Gallium substituting for boron in c-BP (N_defect = 1E+20 cm-3, zero defect charge) was studied in HSE06 (partly with r2SCAN force constants) + T-matrix and Boltzmann transport (remark: the same calculation in r2SCAN missed its lab check), where its ⟨τph-def⁻¹⟩ at 1.5 THz (mass difference only) equals 0.13 ns⁻¹, its ⟨τph-def⁻¹⟩ at 2 THz (mass difference only) equals 0.47 ns⁻¹, its ⟨τph-def⁻¹⟩ at 3 THz (mass difference only) equals 3.4 ns⁻¹, its ⟨τph-def⁻¹⟩ at 4 THz (mass difference only) equals 19 ns⁻¹, its ⟨τph-def⁻¹⟩ at 6 THz (mass difference only) equals 240 ns⁻¹ and its ⟨τph-def⁻¹⟩ at 8 THz (mass difference only) equals 85 ns⁻¹.
Within PBEsol (partly with r2SCAN force constants) + T-matrix and Boltzmann transport, Nb on Ga's site in ZnInGaO4 (R3m) (ordered model, charge +2, no free-carrier scattering, 1e20 defects/cm³) (remark: the same calculation in r2SCAN missed its lab check on dopants that give free carriers; the real, disordered material conducts heat much less well) is found to have a ⟨τph-def⁻¹⟩ at 0.5 THz (mass difference only) of 0.00069 ns⁻¹, a ⟨τph-def⁻¹⟩ at 1 THz (mass difference only) of 0.011 ns⁻¹, a ⟨τph-def⁻¹⟩ at 1.5 THz (mass difference only) of 0.062 ns⁻¹, a ⟨τph-def⁻¹⟩ at 2 THz (mass difference only) of 0.20 ns⁻¹, a ⟨τph-def⁻¹⟩ at 3 THz (mass difference only) of 0.53 ns⁻¹ and a ⟨τph-def⁻¹⟩ at 4 THz (mass difference only) of 5.5 ns⁻¹.
Within r2SCAN + T-matrix and Boltzmann transport, arsenic substituting for oxygen in zincite (ZnO) ([defect] = 1×10²⁰ cm⁻³, q = -1, ignoring scattering from mobile carriers) (remark: this method missed its lab check on dopants that give free carriers; the longest shear waves are probably too slow) is found to have a ⟨τph-def⁻¹⟩ at 0.5 THz (mass difference only) of 0.010 ns⁻¹ and a ⟨τph-def⁻¹⟩ at 1 THz (mass difference only) of 0.16 ns⁻¹.
Within HSE06 (partly with r2SCAN force constants) + T-matrix and Boltzmann transport, hydrogen substituting for oxygen in monoclinic ZrO2 (O_3c site, defect charge +1, N_def = 1×10²⁰ cm⁻³, scattering by carriers omitted) (remark: the same calculation in r2SCAN missed its lab check on dopants that give free carriers; the host's anharmonic force constants fit less well than usual) is found to have a ⟨τph-def⁻¹⟩ at 1.5 THz (mass difference only) of 0.013 ns⁻¹, a ⟨τph-def⁻¹⟩ at 2 THz (mass difference only) of 0.040 ns⁻¹, a ⟨τph-def⁻¹⟩ at 3 THz (mass difference only) of 0.19 ns⁻¹, a ⟨τph-def⁻¹⟩ at 4 THz (mass difference only) of 1.2 ns⁻¹, a ⟨τph-def⁻¹⟩ at 6 THz (mass difference only) of 6.8 ns⁻¹ and a ⟨τph-def⁻¹⟩ at 8 THz (mass difference only) of 23 ns⁻¹.
Within HSE06 (partly with r2SCAN force constants) + T-matrix and Boltzmann transport, a substitutional magnesium dopant in diamond-cubic Ge ([defect] = 1×10²⁰ cm⁻³, q = -2, ignoring scattering from mobile carriers) (remark: the same calculation in r2SCAN missed its lab check on dopants that give free carriers) is found to have a ⟨τph-def⁻¹⟩ at 0.5 THz (mass difference only) of 0.0045 ns⁻¹, a ⟨τph-def⁻¹⟩ at 1 THz (mass difference only) of 0.075 ns⁻¹, a ⟨τph-def⁻¹⟩ at 1.5 THz (mass difference only) of 0.44 ns⁻¹, a ⟨τph-def⁻¹⟩ at 2 THz (mass difference only) of 2.7 ns⁻¹, a ⟨τph-def⁻¹⟩ at 3 THz (mass difference only) of 18 ns⁻¹ and a ⟨τph-def⁻¹⟩ at 4 THz (mass difference only) of 27 ns⁻¹.
Within PBEsol (partly with r2SCAN force constants) + T-matrix and Boltzmann transport, strontium substituting for magnesium in MgO (Fm-3m, cubic) (N_defect = 1E+20 cm-3, zero defect charge) (remark: the same calculation in r2SCAN missed its lab check) is found to have a ⟨τph-def⁻¹⟩ at 2 THz (mass difference only) of 0.94 ns⁻¹, a ⟨τph-def⁻¹⟩ at 3 THz (mass difference only) of 8.7 ns⁻¹, a ⟨τph-def⁻¹⟩ at 4 THz (mass difference only) of 86 ns⁻¹, a ⟨τph-def⁻¹⟩ at 6 THz (mass difference only) of 100 ns⁻¹, a ⟨τph-def⁻¹⟩ at 8 THz (mass difference only) of 28 ns⁻¹ and a ⟨τph-def⁻¹⟩ at 12 THz (mass difference only) of 19 ns⁻¹.
Within PBEsol (partly with r2SCAN force constants) + T-matrix and Boltzmann transport, C on O's site in β-Ga2O3 (C2/m) (threefold (two tetrahedral Ga neighbors) O site, neutral, C relaxed off the site, 1e20 defects/cm³) (remark: the same calculation in r2SCAN missed its lab check; the longest shear waves are probably too slow) is found to have a ⟨τph-def⁻¹⟩ at 1 THz (mass difference only) of 0.00027 ns⁻¹.
A substitutional palladium dopant in c-Si (N_defect = 1E+20 cm-3, zero defect charge) was studied in r2SCAN + T-matrix and Boltzmann transport (remark: this method missed its lab check; rough, as its electronic state depends on the k-points; rough, as an atom is too loosely held to be harmonic), where its ⟨τph-def⁻¹⟩ at 1 THz (mass difference only) equals 0.24 ns⁻¹, its ⟨τph-def⁻¹⟩ at 1.5 THz (mass difference only) equals 1.6 ns⁻¹, its ⟨τph-def⁻¹⟩ at 2 THz (mass difference only) equals 8.0 ns⁻¹, its ⟨τph-def⁻¹⟩ at 3 THz (mass difference only) equals 230 ns⁻¹, its ⟨τph-def⁻¹⟩ at 4 THz (mass difference only) equals 93 ns⁻¹ and its ⟨τph-def⁻¹⟩ at 6 THz (mass difference only) equals 57 ns⁻¹.
Gallium substituting for indium in wurtzite InN (P63mc, hexagonal) (N_defect = 1E+20 cm-3, zero defect charge) was studied in PBEsol (partly with r2SCAN force constants) + T-matrix and Boltzmann transport (remark: the same calculation in r2SCAN missed its lab check; the host's gap nearly or wholly closes in this functional), where its ⟨τph-def⁻¹⟩ at 0.5 THz (mass difference only) equals 0.0033 ns⁻¹, its ⟨τph-def⁻¹⟩ at 1 THz (mass difference only) equals 0.052 ns⁻¹, its ⟨τph-def⁻¹⟩ at 1.5 THz (mass difference only) equals 0.27 ns⁻¹, its ⟨τph-def⁻¹⟩ at 2 THz (mass difference only) equals 0.91 ns⁻¹, its ⟨τph-def⁻¹⟩ at 3 THz (mass difference only) equals 9.4 ns⁻¹ and its ⟨τph-def⁻¹⟩ at 4 THz (mass difference only) equals 22 ns⁻¹.
Within HSE06 (partly with r2SCAN force constants) + T-matrix and Boltzmann transport, Ag on Si's site in 4H-SiC (P63mc) (4H polytype, hexagonal (h) Si site, neutral, 3 unpaired electrons, 1e20 defects/cm³) (remark: the same calculation in r2SCAN missed its lab check; leaves out scattering by the defect's spin or reorientation; from a small supercell, whose images affect the defect strongly) is found to have a ⟨τph-def⁻¹⟩ at 2 THz (mass difference only) of 0.72 ns⁻¹, a ⟨τph-def⁻¹⟩ at 3 THz (mass difference only) of 5.3 ns⁻¹, a ⟨τph-def⁻¹⟩ at 4 THz (mass difference only) of 33 ns⁻¹, a ⟨τph-def⁻¹⟩ at 6 THz (mass difference only) of 360 ns⁻¹, a ⟨τph-def⁻¹⟩ at 8 THz (mass difference only) of 85 ns⁻¹ and a ⟨τph-def⁻¹⟩ at 12 THz (mass difference only) of 64 ns⁻¹.
Zirconium substituting for silicon in β-Si3N4 (N_defect = 1E+20 cm-3, zero defect charge) was studied in HSE06 (partly with r2SCAN force constants) + T-matrix and Boltzmann transport (remark: the same calculation in r2SCAN missed its lab check; this method makes the pure crystal's conductivity far too high), where its ⟨τph-def⁻¹⟩ at 2 THz (mass difference only) equals 0.78 ns⁻¹, its ⟨τph-def⁻¹⟩ at 3 THz (mass difference only) equals 6.8 ns⁻¹, its ⟨τph-def⁻¹⟩ at 4 THz (mass difference only) equals 23 ns⁻¹, its ⟨τph-def⁻¹⟩ at 6 THz (mass difference only) equals 150 ns⁻¹, its ⟨τph-def⁻¹⟩ at 8 THz (mass difference only) equals 88 ns⁻¹ and its ⟨τph-def⁻¹⟩ at 12 THz (mass difference only) equals 59 ns⁻¹.
Molybdenum substituting for boron in c-BAs (charge state +1, 2 unpaired electrons, free-carrier scattering neglected, defect concentration 1 × 10²⁰ cm⁻³) was studied in r2SCAN + T-matrix and Boltzmann transport (remark: this method missed its lab check on dopants that give free carriers; leaves out scattering by the defect's spin or reorientation), where its ⟨τph-def⁻¹⟩ at 1.5 THz (mass difference only) equals 0.35 ns⁻¹, its ⟨τph-def⁻¹⟩ at 2 THz (mass difference only) equals 1.4 ns⁻¹, its ⟨τph-def⁻¹⟩ at 3 THz (mass difference only) equals 15 ns⁻¹, its ⟨τph-def⁻¹⟩ at 4 THz (mass difference only) equals 94 ns⁻¹, its ⟨τph-def⁻¹⟩ at 6 THz (mass difference only) equals 32 ns⁻¹ and its ⟨τph-def⁻¹⟩ at 8 THz (mass difference only) equals 33 ns⁻¹.